DFT results

At the DFT (PBEsol) level, the open step along [1-100] on the (0001) surface of Ru [P63/mmc] (unreconstructed, one layer high, from the vicinal (11-26) surface with terraces 4.0 Å wide, mean of two alternating steps, mean over the Ru atoms with 10 neighbours within 3.15 Å) shows an outward displacement from the bulk site (normal to the vicinal surface) of -0.01 Å, a mean change in its bond lengths from the bulk of -0.8 % and a centre of its occupied d states (relative to the Fermi level) of -2.96 eV.
At the r2SCAN meta-GGA level, $\mathrm{C_{S}}$ in 2H-MoS$_{2}$ (2H polytype, at the measured lattice, charge 0, C3v symmetry, local vibrational mode: the highest of 2, 2-fold degenerate) shows an isotope shift of the harmonic wavenumber (¹³C in place of ¹²C at the defect's C) of -22.5 cm-1.
According to ωB97X-D3(BJ), gaseous Ni(OH)2 (name: dihydroxonickel) has a Hirshfeld charge on the Ni atom of 0.48 e, a Hirshfeld charge on each hydroxo ligand of -0.24 e, a Hirshfeld spin population on the Ni atom of 1.64 and a Hirshfeld spin population on each hydroxo ligand of 0.18.
At the r²SCAN+rVV10 level, the reaction O-H* + O-WF5* → (O)2WF4* + HF (later ligand exchange; following O-H* + WF6 → O-WF5* + HF; the grafted W is bonded to one O of the surface) on amorphous SiO$_{2}$ with an areal OH density of 4.1 groups/nm² (surface cell area 1.45 nm²) (remark: this method missed its lab check on barriers; one patch of a glass that a learned potential made) shows an activation barrier of 0.90 eV and a reverse barrier (from the adsorbed products) of 0.53 eV.
According to HSE06-D3(BJ)//r²SCAN+rVV10, the reaction OH* + iPrOH → OiPr* + H2O (iPrOH = isopropanol) on a-HfO$_{2}$ slab with 6.7 surface OH per nm² (1.19 nm² surface unit cell) (remark: r2SCAN+rVV10 missed its lab check on barriers; one patch of a glass that a learned potential made) has an activation barrier (from the adsorbed state) of 0.61 eV and a transition-state energy (relative to the separated reactants) of -0.64 eV.
According to transition-state theory with Eckart tunneling on PBE0-D3(BJ)//ωB97X-D3(BJ), the gas-phase protolysis WH2Cp2 + HI → WHCp2I + H2 (remark: the same calculation in ωB97M-V missed its lab check on rates) has a log10 of the rate constant in cm³ molecule⁻¹ s⁻¹ (100 °C, high-pressure limit) of -24.4, a log10 of the rate constant in cm³ molecule⁻¹ s⁻¹ (200 °C, high-pressure limit) of -22.0, a log10 of the rate constant in cm³ molecule⁻¹ s⁻¹ (300 °C, high-pressure limit) of -20.3 and a log10 of the rate constant in cm³ molecule⁻¹ s⁻¹ (400 °C, high-pressure limit) of -19.2.
At the r²SCAN+rVV10 level, a cluster of 3 Sb atoms on a WS$_{2}$ monolayer (putative global minimum, unreacted with the surface) (remark: this method missed its lab check; a much lower form may have been missed) shows a binding energy per atom against isolated adatoms (positive if bound) of 1.69 eV, an energy to detach one atom as an isolated adatom of 2.38 eV and a binding energy per atom against free atoms (positive if bound) of 1.92 eV.
According to ωB97M(2)//PBE0-D3(BJ), the gas-phase reaction W(nPr)Cl5 → WCl5 + nPr (remark: spin-orbit coupling is treated only roughly) has a bond dissociation enthalpy at 298 K of 116.9 kJ/mol.